## a Si dangling bond (backed by two Si and one O) near the interface of HfO2 on Si(001), 0.4 Å into the Si from interface 1, the upper (001) face of Si against HfO2, total charge 0, reaction: Si-F + H2O → Si-OH + HF
r2SCAN meta-GGA results
remark: one path at one site in one model; an end point may not be fully relaxed; more than one step, with one saddle converged; not checked against measurements
energy of the transition state relative to the neutral passivated site alone and H2O in the gas: 0.65 eV

## Si dangling bond back-bonded to two O atoms and one Si atom near the SiO2/Si0.75Ge0.25(110) interface (Si0.75Ge0.25 strained to Si), 1.4 Å into the amorphous SiO2 from interface 1, total charge 0, reaction: Si-Cl + H2O → Si-OH + HCl
HSE06 hybrid DFT results
remark: one path at one site in one model; a higher saddle may be missing; not checked against measurements
energy of the transition state relative to the neutral passivated site alone and H2O in the gas: 0.97 eV

## an As dangling bond (backed by two Ga and one As) near the interface of Al2O3 on As-terminated GaAs(001), 1.6 Å into the GaAs from interface 2, the lower As-terminated (001) face of GaAs against Al2O3, total charge 0, reaction: As-H + H2O → As-OH + H2
HSE06 hybrid DFT results
remark: one path at one site in one model; a route with other bond changes is lower; an end point may not be fully relaxed; more than one step, with one saddle converged; a lower spin state wasn't relaxed; not checked against measurements
energy of the transition state relative to the neutral passivated site alone and H2O in the gas: 2.26 eV

## SiO2 on Si0.5Ge0.5(001) coherently strained to Si, Si dangling bond (backed by two Si and one Ge, a centre of the Pb family) near the interface, 0.9 Å into the Si0.5Ge0.5 from interface 1, total charge 0, reaction: Si-F + H2O → Si-OH + HF
RPBE results
remark: one path at one site in one model; not checked against measurements
energy of the transition state relative to the neutral passivated site alone and H2O in the gas: 1.44 eV
energy of the final state relative to the neutral passivated site alone and H2O in the gas: 0.61 eV